Computed values

Calculations on intermetallic HfCrRuGa (space group F-43m) with r2SCAN meta-GGA yield a Pugh's ductility index (B/G) of 1.80, a P-wave velocity V_P of 5.24 km s⁻¹, a transverse speed of sound of 2.96 km s⁻¹, a mean sound velocity v_m of 3.30 km s⁻¹, a Debye characteristic temperature of 395 K and a minimum phonon thermal conductivity of 1.0 W/(m K).
With r2SCAN meta-GGA, we obtain for intermetallic Ta6MnAl6 (space group R-3m) (remark: metallic, and in good metals electrons carry most of the heat) a Pugh's ductility index (B/G) of 1.50, a P-wave velocity V_P of 5.59 km s⁻¹, a transverse speed of sound of 3.32 km s⁻¹, a mean sound velocity v_m of 3.68 km s⁻¹, a Debye characteristic temperature of 435 K and a minimum phonon thermal conductivity of 1.1 W/(m K).
With r2SCAN meta-GGA, we obtain for intermetallic Zr2Co2Ga (space group Immm) (remark: metallic, and in good metals electrons carry most of the heat) a Pugh's ductility index (B/G) of 2.58, a P-wave velocity V_P of 5.30 km s⁻¹, a transverse speed of sound of 2.68 km s⁻¹, a mean sound velocity v_m of 3.01 km s⁻¹, a Debye characteristic temperature of 355 K and a minimum phonon thermal conductivity of 0.93 W/(m K).
With r2SCAN+rVV10, we obtain for YBiSe3 (space group P21/m) a Pugh's ductility index (B/G) of 1.95, a P-wave velocity V_P of 3.13 km s⁻¹, a transverse speed of sound of 1.73 km s⁻¹, a mean sound velocity v_m of 1.93 km s⁻¹, a Debye characteristic temperature of 185 K and a minimum phonon thermal conductivity of 0.38 W/(m K).
With r2SCAN meta-GGA, we obtain for ScSbO3 (space group R3m) a Pugh's ductility index (B/G) of 2.44, a P-wave velocity V_P of 5.31 km s⁻¹, a transverse speed of sound of 2.73 km s⁻¹, a mean sound velocity v_m of 3.06 km s⁻¹, a Debye characteristic temperature of 371 K and a minimum phonon thermal conductivity of 0.99 W/(m K).
With r2SCAN meta-GGA, we obtain for tantalum chromium boride (TaCr2B6) (space group P6/mmm) (remark: metallic, and in good metals electrons carry most of the heat) a Pugh's ductility index (B/G) of 1.16, a P-wave velocity V_P of 8.35 km s⁻¹, a transverse speed of sound of 5.28 km s⁻¹, a mean sound velocity v_m of 5.81 km s⁻¹, a Debye characteristic temperature of 852 K and a minimum phonon thermal conductivity of 2.6 W/(m K).
With r2SCAN+rVV10, we obtain for Sr2GaSbP (space group P21/m) (remark: metallic, and in good metals electrons carry most of the heat) a Pugh's ductility index (B/G) of 2.05, a P-wave velocity V_P of 3.65 km s⁻¹, a transverse speed of sound of 1.99 km s⁻¹, a mean sound velocity v_m of 2.22 km s⁻¹, a Debye characteristic temperature of 213 K and a minimum phonon thermal conductivity of 0.44 W/(m K).
Calculations on magnesium gold telluride (MgAu5Te) (space group P4/mmm) with r2SCAN meta-GGA (remark: metallic, and in good metals electrons carry most of the heat) yield a Pugh's ductility index (B/G) of 4.87, a P-wave velocity V_P of 3.10 km s⁻¹, a transverse speed of sound of 1.24 km s⁻¹, a mean sound velocity v_m of 1.41 km s⁻¹, a Debye characteristic temperature of 155 K and a minimum phonon thermal conductivity of 0.42 W/(m K).
Calculations on Y3BO6 (yttrium oxyborate) (space group Cmc21) with r2SCAN meta-GGA yield a Pugh's ductility index (B/G) of 2.08, a P-wave velocity V_P of 6.90 km s⁻¹, a transverse speed of sound of 3.74 km s⁻¹, a mean sound velocity v_m of 4.17 km s⁻¹, a Debye characteristic temperature of 540 K and a minimum phonon thermal conductivity of 1.5 W/(m K).
With r2SCAN meta-GGA, we obtain for hafnium ruthenium silicide (Hf2RuSi2) (space group P4/mbm) (remark: metallic, and in good metals electrons carry most of the heat) a Pugh's ductility index (B/G) of 1.91, a P-wave velocity V_P of 5.52 km s⁻¹, a transverse speed of sound of 3.06 km s⁻¹, a mean sound velocity v_m of 3.41 km s⁻¹, a Debye characteristic temperature of 402 K and a minimum phonon thermal conductivity of 1.0 W/(m K).
Calculations on lanthanum nickel cobalt oxide (La2NiCoO6) (space group R-3) with r2SCAN+U yield a Pugh's ductility index (B/G) of 2.31, a P-wave velocity V_P of 6.25 km s⁻¹, a transverse speed of sound of 3.27 km s⁻¹, a mean sound velocity v_m of 3.66 km s⁻¹, a Debye characteristic temperature of 483 K and a minimum phonon thermal conductivity of 1.4 W/(m K).
With r2SCAN meta-GGA, we obtain for intermetallic Ti3MoGa2 (space group P4/mmm) (remark: metallic, and in good metals electrons carry most of the heat) a Pugh's ductility index (B/G) of 2.72, a P-wave velocity V_P of 5.57 km s⁻¹, a transverse speed of sound of 2.77 km s⁻¹, a mean sound velocity v_m of 3.10 km s⁻¹, a Debye characteristic temperature of 369 K and a minimum phonon thermal conductivity of 0.98 W/(m K).